Computed values

Crystal & Case & Method & Remark & Result \\
\hline
F-passivated 2×1 Si(100) surface with each dimer atom capped by a single F & one impact of a neutral 5 eV Cl atom, incident along the normal, on a line that passes 1.31 Å from Si 2.5 Å below the top and 0.63 Å from Si 3.9 Å below the top, slab at 0 K, depths below the host's highest atom, negative above it & r2SCAN molecular dynamics & the total energy wasn't well conserved; one trajectory, not a mean & ΔE$_{pot}$(t = 292.5 fs) 1.70 eV \\
bare Si0.5Ge0.5(100), with buckled dimers (p(2×2)) & recoil ejection of Ge from the surface, kick along the outward normal to the Ge atom, which has 1 Ge-Ge and 2 Ge-Si bonds to the surface and lies 0.01 Å below the highest atom, 1.22 nm² cell at 0 K, one trajectory after a recoil of 7.778 eV & r2SCAN molecular dynamics & - & ΔE$_{pot}$(t = 130.33 fs) 6.07 eV; ΔE$_{pot}$(t = 170.08 fs) 6.36 eV \\
clean W(100) surface & one impact of a neutral 25 eV He atom, target at 0 K, bombarded at normal incidence, line of incidence 1.87 Å from W in the surface plane and 0.60 Å from W 1.5 Å beneath it, depth zero at the highest host atom, negative on the vacuum side & r2SCAN molecular dynamics & one trajectory, not a mean & ΔE$_{pot}$(t = 12 fs) 17.55 eV; ΔE$_{pot}$(t = 12.9 fs) 13.84 eV; ΔE$_{pot}$(t = 17.5 fs) 12.36 eV; ΔE$_{pot}$(t = 22.7 fs) 3.05 eV; ΔE$_{pot}$(t = 26.8 fs) 0.88 eV; ΔE$_{pot}$(t = 30.7 fs) 0.48 eV \\
clean Pt(111) surface & one impact of a neutral 6.8 eV Xe atom, incident at 30° from the normal, on a line that passes 0.53 Å from Pt at the top and 0.58 Å from Pt 2.3 Å below the top, slab at 0 K, depths below the host's highest atom, negative above it & r2SCAN molecular dynamics & one trajectory, not a mean & ΔE$_{pot}$(t = 130.2 fs) 2.44 eV; ΔE$_{pot}$(t = 172.2 fs) 2.47 eV; ΔE$_{pot}$(t = 208.2 fs) 3.06 eV; ΔE$_{pot}$(t = 244.2 fs) 3.12 eV; ΔE$_{pot}$(t = 280.2 fs) 2.69 eV; ΔE$_{pot}$(t = 322.2 fs) 2.12 eV \\
C(0001) (graphite) & one impact of a neutral 30 eV Ar atom, incidence: normal, aim offset: 0.1 Å from center of widest top-layer gap, impact parameters: 1.32 Å (C, top) and 1.36 Å (C, top), slab: 0 K, depth origin: highest host atom (negative = above) & r2SCAN molecular dynamics & one trajectory, not a mean & ΔE$_{pot}$(t = 64.2 fs) 12.59 eV; ΔE$_{pot}$(t = 82.4 fs) 11.50 eV; ΔE$_{pot}$(t = 98 fs) 17.12 eV; ΔE$_{pot}$(t = 138.9 fs) 8.79 eV; ΔE$_{pot}$(t = 180.5 fs) 12.21 eV \\
fluorinated ($\bar{1}$11) facet of m-HfO$_2$ carrying 18.3 F per nm² & one impact of a neutral 5 eV Cl atom, target at 0 K, bombarded at normal incidence, line of incidence 1.14 Å from F (1.0 Å above the surface) and 1.30 Å from Hf (0.5 Å deep), depth zero at the highest host atom, negative on the vacuum side & r2SCAN molecular dynamics & the total energy wasn't well conserved; one trajectory, not a mean & ΔE$_{pot}$(t = 336.8 fs) 2.26 eV; ΔE$_{pot}$(t = 378.8 fs) 1.72 eV \\